Computed values

## BN (space group #216), B-site Ga at a perfect (undissociated) screw dislocation, 1/2⟨110⟩ Burgers vector, ⟨110⟩ line direction, most stable core configuration found, defect spacing 10.2 Å along the line
HSE06 on r2SCAN geometries results
remark: the same calculation in r2SCAN missed its lab check in Si
defect–dislocation interaction energy, attraction counted as positive, Fermi energy 1.71 eV above the valence band edge: 1.08 eV
defect–dislocation interaction energy, attraction counted as positive, Fermi energy 4.51 eV above the valence band edge: 1.34 eV

## Ge (space group #227), P_Ge at the 90° Shockley partial, Burgers vector 1/6⟨112⟩, line along ⟨110⟩, glide plane (111), core structure: glide set, with the single-period reconstruction, one defect per 16.1 Å of line
r²SCAN results
remark: this method missed its lab check in Si
defect–dislocation binding energy at midgap EF, q = -1 at the core and q = +1 in the bulk, positive for attraction: 0.48 eV
defect–dislocation binding energy for q = +1, positive for attraction: 0.39 eV

## SiC (space group P63mc), Ta on Si's site at the Si core of the Frank partial of vacancy type, 4H polytype, Burgers vector 1/4[0001], line along ⟨11-20⟩, fault plane (0001), lowest core structure found, one defect per 12.3 Å of line
r²SCAN results
remark: this method missed its lab check in Si
defect–dislocation binding energy for q = +1, positive for attraction: 1.26 eV
defect–dislocation binding energy for q = 0, positive for attraction: 1.95 eV

## GaN (space group #186), Ni_Ga at an a-type edge threading dislocation, Burgers vector 1/3⟨11-20⟩, line along [0001], glide plane (1-100), core structure: 8 ring, one defect per 10.4 Å of line
HSE06 on r2SCAN geometries results
remark: the same calculation in r2SCAN missed its lab check in Si; the clean core has a lower form, which was corrected for
defect–dislocation interaction energy, attraction counted as positive, Fermi energy 0.65 eV above the valence band edge: 0.90 eV
defect–dislocation interaction energy, attraction counted as positive, Fermi energy 2.84 eV above the valence band edge: 1.06 eV

## GaAs (space group #216), substitutional N on the As site at the As-core 90° Shockley partial, Burgers vector 1/6⟨112⟩, line along ⟨110⟩, glide plane (111), core structure: glide set, with the double-period reconstruction, one defect per 16.0 Å of line
HSE06 on r2SCAN geometries results
remark: the same calculation in r2SCAN missed its lab check in Si
defect–dislocation interaction energy, attraction counted as positive, Fermi energy 0.25 eV above the valence band edge: 0.92 eV
defect–dislocation interaction energy, attraction counted as positive, Fermi energy 1.11 eV above the valence band edge: 1.64 eV

## AlN (space group P63mc), interstitial Be at the threading screw (c-type) dislocation, Burgers vector [0001], line along [0001], lowest core structure found, one defect per 10.0 Å of line
HSE06 on r2SCAN geometries results
remark: the same calculation in r2SCAN missed its lab check in Si; the core shifts or is rebuilt, so it depends on the defects' spacing
defect–dislocation interaction energy, attraction counted as positive, Fermi energy 1.8 eV above the valence band edge: 4.00 eV
defect–dislocation interaction energy, attraction counted as positive, Fermi energy 3.94 eV above the valence band edge: 7.39 eV

## Si (space group Fd-3m), Ag on Si's site at the Lomer edge dislocation, Burgers vector 1/2⟨110⟩, line along ⟨110⟩, glide plane (001), core structure: 5/7 ring, one defect per 15.4 Å of line
HSE06 on r2SCAN geometries results
remark: the same calculation in r2SCAN missed its lab check; may be much too strong, as the cell's other dislocations add to the shear; the crystal between the cell's cores is strongly sheared
defect–dislocation interaction energy, attraction counted as positive, Fermi energy 0.23 eV above the valence band edge: 1.20 eV
defect–dislocation interaction energy, attraction counted as positive, Fermi energy 0.93 eV above the valence band edge: 1.74 eV

## InP (space group #216), antimony on the phosphorus sublattice at the In-core 30° Shockley partial dislocation, Burgers vector 1/6⟨112⟩, line along ⟨110⟩, glide plane (111), core structure: glide set, with its core atoms paired along the line, one defect per 16.7 Å of line
r²SCAN results
remark: this method missed its lab check in Si
defect–dislocation interaction energy, attraction counted as positive, Fermi energy 0.56 eV above the valence band edge: 0.35 eV
defect–dislocation interaction energy, attraction counted as positive, Fermi energy 1.01 eV above the valence band edge: 0.33 eV